DFT results

compound; space group; case; method; remark; result
Be and Ti co-doped wurtzite AlN (12.5% and 12.5% of cation sites, respectively); -; stress-free, one quasi-random Al36Be6Ti6N48 cell; r2SCAN+rVV10; -; "mean Born effective charge of Al (perpendicular to c) 2.62 e; mean Born effective charge of Al (along c) 2.79 e; mean Born effective charge of Ti (perpendicular to c) 3.45 e; mean Born effective charge of Ti (along c) 3.97 e; mean Born effective charge of Be (perpendicular to c) 1.82 e; mean Born effective charge of Be (along c) 1.92 e"
TeEt2 adsorbed on hydroxylated α-Al2O3(0001), with 15.3 bridging OH per nm²; -; coverage 0.73 per nm², intact; r2SCAN+rVV10; -; "net Bader charge on the adsorbate 0.04 e; vacuum level shift on adsorption 0.07 eV"
amorphous InGaZnO4; -; "O atom (of a hydroxyl; neighbours In at 2.10 Å (which has 5 O), Ga at 2.22 Å (5 O), In at 2.28 Å (7 O); H at 1.011 Å; 1.01 Å from the defect) at interstitial H (charge -1; as a hydroxyl; nearest metals In at 2.4 Å, Zn at 2.5 Å, Ga at 2.6 Å, Zn at 2.9 Å and In at 3.0 Å)"; LAK ΔSCF on r2SCAN geometries; "a learned potential made the glass; the structure isn't a minimum in HSE06; it may ionize in a larger cell; metals trap two of the electrons, and in HSE06 such forms are almost never as stable as charge +1; without the cell's charged background, about 0.2 eV higher per unit of positive charge"; core-level O 1s binding-energy shift (relative to its element's mean in the defect-free film) 0.61 eV
N on O's site in amorphous In-Ga-Zn oxide (In:Ga:Zn = 3:2:1); -; at an O site originally bonded to Ga at 1.91 Å, In at 2.17 Å, In at 2.21 Å, Zn at 2.24 Å; HSE06; "a learned potential made the glass; not checked against measurements, and a related check on crystals missed; one site in one model"; transition level above valence band (+1/-1) 1.42 eV
splitting of surface-bound Ta(CH3)2 into surface-bound Ta(CH3) and CH3 on the nitrogen-terminated (10-11) face of the epsilon phase of TaN; -; -; optB88-vdW//rev-vdW-DF2; the same calculation in rev-vdW-DF2 missed its lab check; activation barrier from the adsorbed reactant 0.70 eV
O vacancy with 2 added H atoms near the amorphous Al2O3/amorphous InGa3Zn2O8 interface; -; 0.4 Å into the amorphous Al2O3 from interface 2; r2SCAN; "one site in one model; includes a wider rearrangement of the stack; a lower structure may be missing; the passivant doesn't stay bonded at the defect; an unsure charge correction; not checked against measurements"; "binding energy (positive if bound) relative to 2 free H atoms (Fermi level at the VBM of amorphous InGa3Zn2O8) 8.56 eV; binding energy (positive if bound) relative to 2 free H atoms (Fermi level at mid-gap of amorphous InGa3Zn2O8) 6.85 eV; binding energy (positive if bound) relative to 2 free H atoms (Fermi level at the CBM of amorphous InGa3Zn2O8) 5.14 eV"
HfO2/SiO2 on Si(001) (model 2); -; mean line of the regular Si atoms inside the amorphous SiO2 on the channel's upper face in a stack; PBEsol ΔSCF on HSE06 geometries; "one small model of the interface; the frozen core made Si's shifts 12% too large in test molecules; includes this model's interface dipole"; core-level Si 2p binding-energy shift (relative to the mean line inside the Si) 3.73 eV
Cs + Lu system (two neutral atoms in free space); -; lowest electronic state found, classical scattering by the repulsive part of the potential, by centre-of-mass energy; scalar-relativistic PBE0; not checked against measurements; "momentum-transfer cross section (at 100 eV) 5.98 Å²; momentum-transfer cross section (at 300 eV) 3.73 Å²; momentum-transfer cross section (at 1000 eV) 2.09 Å²; momentum-transfer cross section (at 3000 eV) 1.18 Å²"
ReOCl + Cl⁻ channel of DEA to gaseous ReOCl2; -; -; r2SCAN-D4//ωB97X-D3(BJ); not checked against measurements; thermochemical threshold energy at 0 K 0.85 eV
scandium-doped Hf0.5Zr0.5O2 in the polar Pca2_1 phase, Sc on 6.25% of cation sites with compensating V_O on 1.56% of O sites; -; stress-free, one quasi-random Hf15Zr15Sc2O63 cell, uniform polarization reversal with the polar and spacer layers swapping roles; PBEsol; "not checked against measurements; another path to the same state is lower"; switching barrier 103.4 meV per formula unit
HO2⁻ oxidation of the germanium–hydrogen bond of GeH2(GeH3)-H, a cluster representing germanium, in aqueous medium; -; 3 further explicit waters, etchant at 1 mol/L, one-step oxidation; LC-ωPBE-D3(BJ)/SMD//B3LYP-D4; "this method missed its lab check; B3LYP-D4 and ωB97M-V disagree, so the saddle may be misplaced; ωB97M-V's barriers for Ge and SiGe are far above those from measured etch rates"; "Gibbs energy barrier at 25 °C (largest rise from the reactants or any minimum reached first) 163.2 kJ/mol; log10 of the Eyring rate per bond in s⁻¹ (25 °C, 1 mol/L of etchant) -15.8"
clean Mo(110) surface; -; "C atom (bonded to 3 C and Ru; one of 2 alike) of intact adsorbed Ru(EtCp)2, coverage 0.89 per nm²"; r2SCAN+rVV10; partly dissociated, with a bond stretched by over 18%; "shortest bond length C-C 1.43 Å; longest bond length C-C 1.50 Å; bond length C-Ru 2.25 Å; height above the adsorbate-free surface's top heavy atom 3.1 Å"
metathesis reaction RhCl(PF3)2 + SiH2Cl2 → RhH(PF3)2 + SiHCl3 in the gas phase; -; -; PW6B95-D3(BJ)//ωB97X-D3(BJ); not checked against measurements; transition-state enthalpy at 298 K (relative to the separated reactants, singlet path, step 2 of 2) -55.6 kJ/mol
excess Tl atom in non-crystalline SiO2; -; charge 0, mean over cells' lowest sites; r2SCAN; a learned potential made the glass; "Bader charge of Tl 0.14 e; net spin moment 1 μB"
amorphous HfO2 with 6.7 OH per nm², carrying the product of O-H* + RuO4 → O-RuO3(OH)*; -; reaction RuO3(OH)* + H2 → (RuO3(OH)·H2)* (with its H-H bond parted), 1.19 nm² cell, gas at 10 Pa; transition-state theory on rev-vdW-DF2//r2SCAN+rVV10; "not checked against measurements; one patch of a glass that a learned potential made"; "Arrhenius activation energy of the reaction from the adsorbed state (250 °C) 0.17 eV; log10 of the rate constant of the reaction from the adsorbed state in s⁻¹ (250 °C) 9.1; log10 of the reverse rate constant in s⁻¹ (250 °C) -14.7; log10 of the reaction probability per collision (250 °C) -3.3"
C substituting for one Si atom at a depth of 1.9 Å in Si-terminated NbSi2(10-12); -; C relaxes off the site; r2SCAN+rVV10 on rescaled rev-vdW-DF2 geometries; the same calculation in rev-vdW-DF2 missed its lab check on pure metals; "substitution energy (C taken from gaseous CH4 minus 2 H2, Si returned to solid Si) 3.37 eV; segregation energy (from the like site 4.1 Å deep, negative if this site is favored) -1.19 eV"
WSi2; No. 139; vacancy-mediated Co diffusion, on W's site, paired with a vacancy of W; RPBE on r2SCAN geometries; "not checked against measurements; may not be converged with the cell's size"; solute-vacancy binding energy (positive if they attract) 0.24 eV
the gas-phase dissociative ionization e⁻ + MnO3 → MnO2⁺ + O + 2 e⁻; -; -; ωB97M-V//ωB97X-D3(BJ); "not checked against measurements; unsure, as CCSD(T) disagrees; the double hybrid and the other functionals disagree; a ground state's spin is unsure"; thermochemical threshold energy at 0 K 13.77 eV
gaseous [ZnMe(NEt2)]2; -; -; PBE0-D3(BJ); -; "dipole moment 0.39 D; HOMO energy -5.96 eV; calculated HOMO-LUMO gap 5.65 eV; zero-point energy 915.7 kJ/mol; standard entropy at 298 K 659 J/(mol K); harmonic wavenumber of the strongest infrared band 2967 cm-1"
aqueous cleavage of the B-N bond of B(NH2)(OH)-NHB(NH2)2 (a cluster model of boron nitride) by HF2⁻; -; 3 further explicit waters, etchant at 1 mol/L, associative path; B3LYP-D4/C-PCM; this method missed its lab check; Gibbs energy rise at 25 °C (between the two points that set ωB97M-V's barrier) 51.6 kJ/mol
a-SiO2 (4.1 OH/nm²); -; "reaction Ru(tmm)(CO)3 → Ru(tmm)(CO)2* + CO (Ru(tmm)(CO)3 = tricarbonyl(trimethylenemethane)ruthenium) at a full inhibitor layer of methanesulfonic acid (bound by MeSO3H + OH* → CH3SO3* + H2O; 3.4 per nm²), 1.45 nm² cell"; rev-vdW-DF2//r2SCAN+rVV10; "not checked against measurements; one patch of a glass that a learned potential made; the slab has a lower form"; "reaction energy (from the separated reactants to the adsorbed products) 1.65 eV; reaction energy (from the separated reactants to the separated products) 1.88 eV"
cleavage of free SiHFClBr⁺ into SiFClBr and H with the charge retained on the H fragment; -; -; ωB97M-V//ωB97X-D3(BJ); not checked against measurements; dissociation energy at 0 K 6.50 eV
an extra Cu atom in amorphous Ta2O5; -; charge +2, Fermi level at mid-gap, mean over cells' lowest sites; PBEsol on r2SCAN geometries; "not checked against measurements; a learned potential made the glass"; "solution energy (against bulk Cu) 0.55 eV; solution energy (against a free Cu atom) -3.53 eV"
gas-phase dissociation Mo(PhEt)(CO)3⁻ → Mo(PhEt)(CO)2⁻ + CO; -; PhEt: ethylbenzene; ωB97M-V//ωB97X-D3(BJ); not checked against measurements; dissociation energy at 0 K 1.27 eV